1. MgGaSnN3 [Cc], neutral Mg-on-Sn antisite, 36-atom cell: LDA (remark: doubtful: the moment doesn't fit the electron count, so bands are partly filled on this k-mesh) net magnetic moment of the simulation cell (spin only) 1.703 Bohr magnetons, largest on-site spin moment 0.365 Bohr magnetons
2. monoclinic RbNbS3 [Cm], Bi at the S position (Bi_S) (site 3 of 4), 1 out of 18: PBEsol net magnetic moment of the simulation cell (spin only) 1 Bohr magnetons, largest on-site spin moment 0.302 Bohr magnetons
3. monoclinic HfGaF5 [C2/c], Ta at the Hf position (Ta_Hf), 1 out of 4: PBEsol net magnetic moment of the simulation cell (spin only) 1 Bohr magnetons
4. monoclinic Co3C2Se2O10 [C2/m], Fe at the Co position (Fe_Co) (site 1 of 2), 1 out of 6: r2SCAN net magnetic moment of the simulation cell (spin only) 19 Bohr magnetons, largest on-site spin moment 3.532 Bohr magnetons